Nb3PdS6 [#148] by DFT-PBEsol -> formation energy -1.01 eV/atom